* β-Si3N4(0001) terminated with 6.0 NH2 and 6.0 NH groups per nm², reaction N-TaCl4* + NH3 → N-TaCl3(NH2)* + HCl (co-reactant's ligand exchange; following N-H* + TaCl5 → N-TaCl4* + HCl; the grafted Ta is bonded to one N of the surface; one surface proton has also moved), 1.50 nm² surface cell: rev-vdW-DF2//r²SCAN+rVV10 (remark: not checked against measurements) adsorption energy before reaction (negative if bound) -0.81 eV, ΔE_rxn from the separated reactants to the separated products, at the most favourable site found 0.85 eV
* a-InGaZnO4 obtained at a quenching rate of 3 K ps⁻¹, O atom (bonded to 1 In and 3 Zn; 3.64 Å from the defect) at an O vacancy (charge +2; the missing O was bonded to 1 In, 1 Ga and 2 Zn; nearest metals Zn at 2.1 Å, In at 2.2 Å, Zn at 2.3 Å, Ga at 2.6 Å and Ga at 3.6 Å): r2SCAN (remark: not checked against measurements; a learned potential made the glass; includes a lasting rearrangement of the glass; without the cell's charged background, about 0.2 eV higher per unit of positive charge; with the core hole its sign may differ) initial-state ΔBE(O 1s) vs. the O mean in the defect-free film -0.25 eV, initial-state O 1s core-level shift (CLS) from the same atom's binding energy in the pristine structure -0.47 eV
* amorphous HfO2 with 6.7 OH/nm², dicarbonyl(cyclopentadienyl)(ethyl)ruthenium adsorbed, 1.19 nm² surface unit cell, gas-phase pressure of 10 Pa: transition-state theory on ωB97M-V//r²SCAN+rVV10 (remark: not checked against measurements; one patch of a glass that a learned potential made) common logarithm of the fraction of sites occupied by the intact molecule at equilibrium at 250 °C, disregarding reactions -4.6
* gas-phase dissociation Mo(NtBu)Cl⁺ → MoCl + NtBu⁺ (rearranged): ωB97M-V//ωB97X-D3(BJ) (remark: not checked against measurements) dissociation energy D_0 3.16 eV
* Cl-terminated Si(001)-(2×1) except at the reaction site, reaction H* + H* → H2(g) (recombinative desorption) at the two atoms of one dimer (Ge-H and Ge-H), 2.36 nm² surface cell: RPBE//r²SCAN+rVV10 (remark: r2SCAN+rVV10 missed its lab check on barriers) energy barrier 2.08 eV, reverse barrier from the adsorbed products 1.02 eV
* (2×1) Si(100) with H on every dimer atom, one each, etch step (*Ge)(*Si)(*SiH)SiF + HF(g) + H2O(g) → (*Ge)(*SiH)SiF2 + *SiH + H2O(g) (HF breaking the Si-Si back bond, with H2O as the proton's relay; Ge in place of one of the site's Si neighbours), 1.18 nm² surface cell: rev-vdW-DF2//r²SCAN+rVV10 (remark: not checked against measurements) combined adsorption energy of the two reactant molecules before reaction (negative = exothermic) -0.80 eV, reaction energy from the separated reactants to the separated products -0.78 eV, reaction energy with products still adsorbed, relative to the separated reactants -1.07 eV, desorption energy (E_des) of the gas-phase product 0.29 eV
* the reaction CNH2* → CNH* + H* on Ru/Si-terminated CsCl-type RuSi(110): harmonic transition-state theory on r²SCAN+rVV10//rev-vdW-DF2 (remark: the same calculation in rev-vdW-DF2 missed its lab check on barriers) decadic logarithm of the forward rate coefficient in s⁻¹ at 200 °C 0.4, decadic logarithm of the forward rate coefficient in s⁻¹ at 300 °C 2.7, decadic logarithm of the forward rate coefficient in s⁻¹ at 400 °C 4.3, common logarithm of the rate constant of the back reaction in s⁻¹ per site, at 300 °C and unit coverages 1.4
* amorphous phase of In-Ga-Zn-O with 1:1:2 cation stoichiometry, In atom (neighbours O at 2.14, 2.16, 2.18, 2.21, 2.22 and 2.44 Å; nearest metal In at 3.20 Å; 5.08 Å from the defect) at an O vacancy (charge +1; the missing O was bonded to 2 In and 2 Zn; nearest metals Zn at 1.7 Å, In at 2.3 Å, In at 2.8 Å, Zn at 3.1 Å and Ga at 3.1 Å): LAK on r²SCAN geometries (remark: a learned potential made the glass; it may ionize in a larger cell; this form is never the stable one in HSE06) s-projected atomic spin population (PAW sphere) 0.003 electrons, p contribution to the atom's net spin in its projector augmented-wave (PAW) sphere 0.000 electrons, d contribution to the atomic spin moment inside the PAW sphere 0.000 electrons
* Al3Nb (I4/mmm), randomly placed Al atoms on Nb sites, D022 structure, 3.1 per 100 lattice sites, or 12% of the Nb sites: PBEsol minimum Nb–Nb nearest-neighbor distance 3.76 Å, closest Nb···Al contact 2.68 Å, minimum Al–Al nearest-neighbor distance 2.67 Å
* amorphous SiO2 with 4.1 OH/nm², reaction O-H* + Hf(NMe2)4 → O-Hf(NMe2)3* + HNMe2 (Hf(NMe2)4 = tetrakis(dimethylamido)hafnium) at a full inhibitor layer of (3-aminopropyl)triethoxysilane (bound by APTES + H* → SiC7H18NO2* + C2H6O; 1.4 per nm²), 1.45 nm² supercell: ωB97M-V//r²SCAN+rVV10 (remark: not checked against measurements; from a constrained structure, not a true saddle; one patch of a glass that a learned potential made; the slab has a lower form) TS energy relative to separated reactants -0.73 eV, ETS − EIS, with the adsorbed state as initial state (IS) 0.14 eV
* *Mo(NH)F6 → *MoF6 + *NH on β-Mo2N(001) (Mo/N-terminated): RPBE//rev-vdW-DF2 (remark: this method puts whole depositions too far uphill) ΔrE for separately adsorbed species -0.87 eV
* Pt(MeCp)(CH3) adsorbed on Si-terminated PtSi(011) (axes b < a < c): RPBE//rev-vdW-DF2 (remark: the same calculation in rev-vdW-DF2 missed its lab check) formation energy, ΔE_form, using solid Pt, CH4 gas and H2 gas as references 7.77 eV